First-principles data

CoSi$_3$P$_3$ in P2$_1$, no. 4, (100)-oriented surface, spin polarization neglected; r2SCAN (remark: may be polar); surface energy σ: 1.4 J/m2
ScNi$_4$Au in F$\bar{4}$3m, no. 216, (311)-oriented surface; r2SCAN; surface energy σ: 2.0 J/m2
LaMgGa in P-62m, (11-21) surface; r2SCAN; surface energy σ: 1.0 J/m2
Pd$_{15}$InBi$_4$ in P4/mmm, no. 123, (001)-oriented surface; r2SCAN; surface energy σ: 1.0 J/m2
ScZr$_2$Sb in I$\bar{4}$, no. 82, (100)-oriented surface; r2SCAN; surface energy σ: 1.4 J/m2
NaGe$_2$N$_3$ in Cmc2$_1$, no. 36, (110)-oriented surface; r2SCAN; surface energy σ: 1.3 J/m2
VZn2 in I4/mmm, (103) surface; r2SCAN; surface energy σ: 1.6 J/m2
NaYbSe2 in R-3m, (0001) surface; r2SCAN+rVV10; surface energy σ: 0.6 J/m2
Bi16Mg7PtO48 in Fmmm, (113) surface; r2SCAN; surface energy σ: 1.3 J/m2
La$_2$Pd$_3$Ga$_2$ in Cmcm, no. 63, (131)-oriented surface; r2SCAN; surface energy σ: 1.1 J/m2
MoNiP in Pnma, no. 62, (111)-oriented surface, spin polarization neglected; r2SCAN; surface energy σ: 1.8 J/m2
Ba3GeO4 in Pmn21, (010) surface; r2SCAN; surface energy σ: 0.5 J/m2
gadolinium orthoferrite (GdFeO₃) in No. 62, (100) surface plane; r2SCAN; surface energy σ: 1.2 J/m2
ZnCN2 in I-42d, (110) surface; r2SCAN+rVV10; surface energy σ: 0.5 J/m2
Cr3Si-type Mo$_3$Pt, (221)-oriented surface; r2SCAN+rVV10; surface energy σ: 3.3 J/m2
CuNiSe$_2$ in P$\bar{1}$, no. 2, (101)-oriented surface; r2SCAN; surface energy σ: 0.4 J/m2
Ta$_3$Al in Pm$\bar{3}$n, no. 223, (321)-oriented surface; r2SCAN; surface energy σ: 2.4 J/m2
Zr$_2$Ti$_2$C$_3$ in C2/m, no. 12, (001)-oriented surface; r2SCAN; surface energy σ: 2.1 J/m2
CuIn$_2$AsTe$_2$ in I$\bar{4}$m2, no. 119, (116)-oriented surface; r2SCAN; surface energy σ: 0.4 J/m2
Sc$_2$InS in P6$_3$/mmc, no. 194, (10$\bar{1}$0)-oriented surface; r2SCAN+rVV10; surface energy σ: 1.1 J/m2
Ta$_{18}$WGe$_{11}$ in C2, no. 5, (31$\bar{1}$)-oriented surface; r2SCAN; surface energy σ: 1.8 J/m2
Zn$_{16}$ZrTi$_7$O$_{32}$ in C2/m, no. 12, (021)-oriented surface; r2SCAN; surface energy σ: 1.1 J/m2
YbBr$_2$ in Pbca, no. 61, (120)-oriented surface; r2SCAN (remark: perhaps lowered by a distortion); surface energy σ: 0.4 J/m2
Y$_6$WO$_{12}$ in R$\bar{3}$, no. 148, (0001)-oriented surface; r2SCAN; surface energy σ: 0.9 J/m2
Co$_3$Sn$_7$ in Im$\bar{3}$m, no. 229, (310)-oriented surface, spin polarization neglected; r2SCAN; surface energy σ: 0.6 J/m2
Ga$_3$AlN$_4$ in Pm, no. 6, (011)-oriented surface; r2SCAN+rVV10; surface energy σ: 2.2 J/m2
GdPt5Sb in R-3, (01-12) surface; r2SCAN; surface energy σ: 1.4 J/m2
Li$_4$TaNb$_3$O$_{12}$ in R3, no. 146, (10$\bar{1}$1)-oriented surface; r2SCAN; surface energy σ: 1.2 J/m2
CdZn$_3$Te$_4$ in P$\bar{4}$3m, no. 215, (110)-oriented surface; r2SCAN+rVV10; surface energy σ: 0.4 J/m2
NbS$_2$Br$_2$ in C2/m, no. 12, (11$\bar{2}$)-oriented surface; r2SCAN+rVV10; surface energy σ: 0.3 J/m2
cinnabar-type HgSe, (11$\bar{2}$0)-oriented surface; r2SCAN; surface energy σ: 0.2 J/m2
Hf$_2$ZnAl$_3$ in P6$_3$/mmc, no. 194, (21$\bar{3}$0)-oriented surface; r2SCAN; surface energy σ: 1.9 J/m2